| compound | symmetry | case | method | remark | result |
|---|---|---|---|---|---|
| amorphous indium gallium zinc oxide (In:Ga:Zn = 10:1:1 in atomic ratio) with interstitial hydrogen | - | independent structural model 6 with 177 atoms | HSE06 + transition-state theory with r2SCAN prefactors | a learned potential made the glass; the activation energy is too high, to judge by measurements | common logarithm of the defect's diffusion coefficient in cm² s⁻¹, charge state +1, 100 °C -17.7; common logarithm of the defect's diffusion coefficient in cm² s⁻¹, charge state +1, 200 °C -14.2; common logarithm of the defect's diffusion coefficient in cm² s⁻¹, charge state +1, 300 °C -11.9; common logarithm of the defect's diffusion coefficient in cm² s⁻¹, charge state +1, 400 °C -10.4 |
| clean α-Al2O3(0001) | - | O atom (in C3H5O2; bonded to C; accepting an H bond from O) of reacted EtCOOH (split into C3H5O2 (on Al) and H (on O)), surface coverage 0.73 nm⁻² | HSE06 ΔSCF on r2SCAN+rVV10 geometries | other products may be lower | oxygen 1s ionisation energy referred to the adsorbate-free surface's vacuum level after calibration against a single measured line 536.98 eV; O 1s relative binding energy (substrate line set to zero) 1.74 eV |
| bare Ru(0001) | - | surface Ru atom (bonded to H and 9 Ru; level with the adsorbate-free surface's top heavy atom; one of 2 alike) beside the adsorbed product of the step NH2* → NH* + H* (earlier: NH2 is adsorbed alone), coverage 0.99 per nm² | r2SCAN on r2SCAN+rVV10 geometries | the product may have lower forms | ground-state Bader charge of Ru 0.01 e; atoms-in-molecules (AIM) charge on Ru with the core vacancy present and its charge counted -0.27 e |
| amorphous In-Ga-Zn oxide (In:Ga:Zn = 2:1:3) | - | Zn atom (bonded to 4 O; 3.21 Å from the defect) at an O vacancy (charge 0; the missing O was bonded to 1 In, 1 Ga and 2 Zn; nearest metals Ga at 1.7 Å, In at 1.9 Å, Zn at 2.0 Å, Zn at 2.6 Å and Ga at 2.8 Å) | HSE06 on r2SCAN geometries | such values missed their lab check; a learned potential made the glass; it may ionize in a larger cell | ⁶⁷Zn quadrupolar coupling constant C_Q 18.2 MHz |
| the gas-phase protolysis HfF4 + HI → HfF3I + HF | - | - | r2SCAN-D4//ωB97X-D3(BJ) | the same calculation in ωB97M-V missed its lab check on activation energies; the saddle lies below the separated products | H(TS) − H(separated reactants) at 298 K on the singlet (S = 0) surface 14.5 kJ/mol |
| cubic BAs | - | Ta(B) | r2SCAN with HSE06 band edges | - | zero-phonon line for electron capture in charge state +1 1.06 eV |
| monoclinic (P21/c) ZrO2 with Ce on 6.25% of the cation sites | - | clamped to the polar phase's (001) plane at -3% biaxial strain, in its own lowest orientation, one quasi-random Zr30Ce2O64 cell | r2SCAN+rVV10 | not checked against measurements; the monoclinic phase is strongly distorted | shortest axis of the pseudocubic unit cell 4.935 Å; intermediate axis length of the pseudocubic unit cell 5.130 Å; maximum pseudocubic lattice parameter 5.484 Å |
| (Si2Al)≡N• dangling bond near the Si3N4/polar Al0.25Ga0.75N interfaces | - | 1.2 Å into the amorphous Si3N4 from interface 1, the metal face, (0001), of Al0.25Ga0.75N against Si3N4, total charge 0, reaction: N• + H2 → N-H + H | r2SCAN+rVV10 | one path at one site in one model; the released atom ends up bonded, not free; an end point may not be fully relaxed; not checked against measurements | reverse barrier 0.57 eV |
| tetragonal P42/nmc ZrO2 with Y and Ta substituting 6.25% and 6.25% of the cations, respectively | - | zero stress, one Zr28Y2Ta2O64 special quasirandom structure (SQS) | r2SCAN+rVV10 | - | crystallographic density 6.327 g/cc; effective polar vibrational mode frequency 211 cm⁻¹ |
| wurtzite GaN | - | W(Ga), N↑ − N↓ equivalent to 0 μB at q = +3 and 1 μB at q = +2 | DFT (r2SCAN) | such energies were too low in their lab check | vertical photoluminescence energy for electron capture at charge +3 0.76 eV; vertical optical ionization energy, electron to the conduction band, initial charge state +2 1.94 eV; vertical optical emission energy, defect to valence band, charge +2 before capture 0.43 eV; vertical absorption energy for exciting a valence band electron to the defect at charge +3 1.60 eV |
| orthorhombic YPtGe | Pnma | r2SCAN-optimized geometry with lattice parameters b < a < c | DFT (r2SCAN) | - | ρλ along the a axis at constant λ 21.0 ×10⁻¹⁶ Ω m²; (ρ₀λ)_b, constant mean free path 12.0 ×10⁻¹⁶ Ω m²; c-axis ρ₀λ figure of merit in the constant-mean-free-path approximation 24.4 ×10⁻¹⁶ Ω m²; resistivity-mean free path product ρλ in the constant-λ approximation (from the orientationally averaged conductivity) 17.5 ×10⁻¹⁶ Ω m² |
| unsupported 8-cation-layer Hf0.5Zr0.5O2 (100) slab cleaved from the tetragonal P42/nmc phase | - | indexing basis (a, b, c) = (3.6, 3.6, 5.2) Å, interleaved Hf and Zr planes, ε_∥ = +1.5% (biaxial), both faces bare | r2SCAN+rVV10 | not checked against measurements; the film left that phase as it relaxed, and what it became depends on the search | mean Bader charge of the cations in cation layer 1, counted inward from the surface and averaged over the two faces 2.61 e; mean Bader charge of the cations in cation layer 2, counted inward from the surface and averaged over the two faces 2.64 e; mean Bader charge of the cations in cation layer 3, counted inward from the surface and averaged over the two faces 2.65 e; mean Bader charge of the cations in cation layer 4, counted inward from the surface and averaged over the two faces 2.66 e |